crystal	space group	case	functional	remark	result
gahnite (zinc aluminate)	-	strained +4.5% in shear between [001] and [110]	QSGW	-	calculated energy gap 7.8 eV
Na3BrI2	No. 1	P1 site ordering, fraction of unlike pairs = 50%	GGA-PBEsol	-	average volume per atom 40 Å3/atom
RbAgCu2H4	No. 216	-	GGA-PBEsol	-	average volume per atom 13 Å3/atom
Cu3AsS2Se2	No. 42	biaxial ε_∥ = +2.4%, (100) plane	vdW-DF3-opt1	-	density of states within about 0.2 eV of the Fermi energy 0.304 states/eV per atom
Sr2WTiO6	No. 12	ε = -2.4% along [100], all other strain components zero	GGA-PBEsol	doubtful	energy relative to the unstrained structure 7.063 meV per atom
Hf4AlCN4	I4mm	-	MACE-MPA-0 (machine-learned potential)	-	formation energy -1.5 eV/atom
SrMnNiGe2	No. 22	F222 atomic arrangement	r2SCAN+rVV10	-	formation energy -0.5 eV/atom
neptunyl fluoride	No. 166	ε = +3% along [11-20], all other strain components zero	MACE-MPA-0+D3(BJ) (machine-learned potential)	-	energy relative to the unstrained structure 6.818 meV per atom; stress along the uniaxial loading direction (positive for tension) 4.580 GPa
Hf4SnBN4	No. 87	-	r²SCAN	-	calculated density 12.00 g cm⁻³; mean distance to the closest neighbouring atom 2.240 Å; unit-cell edge length a 7.456 Å; c 4.477 Å; average of the 6 shortest interatomic distances from the Sn site 2.403 Å
W2VSe4Te2	No. 156	-	r2SCAN+rVV10	-	density of states within about 0.2 eV of the Fermi energy 0.079 states/eV per atom; spin polarization around the Fermi energy -84.22 %; maximum local spin moment 1.103 μB
Ba2PdNiSb2	No. 187	biaxial ε_∥ = +1.2%, (0001) plane	MACE-MPA-0 (machine-learned potential)	-	energy relative to the unstrained structure 3.305 meV per atom; mean biaxial stress (tension positive) 1.475 GPa
RbK4CuBi2	No. 166	-	HSE	-	calculated lowest direct band-gap energy E_dir 1.002 eV; modulus of rigidity (Hill average) 3.92 GPa; Young's modulus (Voigt–Reuss–Hill average) 10.79 GPa; elastic constant C11 29.16 GPa; elastic constant C12 11.00 GPa; elastic constant C13 3.62 GPa
tin(II) oxalate	No. 15	-	HSE06+BSE	-	ground-state direct-exciton binding energy 1.545 eV; lowest bright exciton energy 2.899 eV
NbTiN	No. 129	-	r²SCAN	-	average volume per atom 13 Å3/atom
GdLa3O	No. 123	-	GGA-PBEsol	-	average volume per atom 26 Å3/atom
In4AlPAs4	No. 8	biaxial ε_∥ = +2%, (001) plane	HSE	-	calculated energy gap 0.8 eV